{"compound": "CdTlSbBr₆(112̄0)", "space_group": "P312, no. 149", "system": "14.3-Å-thick slab", "method": "DFT-HSE06", "conduction band minimum below the vacuum level [eV]": 3.32}
{"compound": "AlInCu₂S₄(100)", "space_group": "I4̄2m, no. 121", "system": "8.1-Å-thick slab", "method": "DFT-HSE06", "conduction band minimum below the vacuum level [eV]": 3.89}